Calculated properties

near-interfacial O-site C in a heterostructure of amorphous Al2O3 on bixbyite-phase In2O3(001), in the bixbyite In2O3 region, d = 2.5 Å from interface 1; r2SCAN (remark: one site in one model; a metastable level in HSE06; includes a wider rearrangement of the stack; the same calculation in HSE06 missed its lab check); ε(+3/+2) above E_V of bixbyite In2O3: 0.36 eV